K2MgSnS4 (space group I-4) by r2SCAN + SOC → valence-band spin splitting 0.00 meV, CB spin splitting 0.00 meV
SiI3 (space group R-3) by r2SCAN + SOC → valence-band spin splitting 0.00 meV, valence-band spin-splitting strength α_v 0.00 eV Å, CB spin splitting 0.00 meV, conduction-band spin-splitting coefficient α 0.00 eV Å
CaBe2N2 (space group I4/mcm) by r2SCAN + SOC → valence-band spin splitting 0.00 meV, valence-band spin-splitting strength α_v 0.00 eV Å, CB spin splitting 0.00 meV, conduction-band spin-splitting coefficient α 0.00 eV Å
C20H40Ag2N2O6S8 (space group P-1) by r2SCAN + SOC → valence-band spin splitting 0.00 meV, valence-band spin-splitting strength α_v 0.00 eV Å, CB spin splitting 0.00 meV, conduction-band spin-splitting coefficient α 0.00 eV Å
C15H26Br2N2Zn (space group P1) by r2SCAN + SOC → valence-band spin splitting 9 meV, valence-band spin-splitting strength α_v 0.11 eV Å, CB spin splitting 0.00 meV
CsK2Sr2Cl7 (space group C2/m) by r2SCAN + SOC → valence-band spin splitting 0.00 meV, valence-band spin-splitting strength α_v 0.00 eV Å, CB spin splitting 0.00 meV, conduction-band spin-splitting coefficient α 0.00 eV Å
SrPtF6 (space group R-3m) by r2SCAN + SOC → valence-band spin splitting 0.00 meV, valence-band spin-splitting strength α_v 0.00 eV Å, CB spin splitting 0.00 meV, conduction-band spin-splitting coefficient α 0.00 eV Å
RbSr2SbO5 (space group Immm) by r2SCAN + SOC → valence-band spin splitting 0.00 meV, valence-band spin-splitting strength α_v 0.00 eV Å, CB spin splitting 0.00 meV, conduction-band spin-splitting coefficient α 0.00 eV Å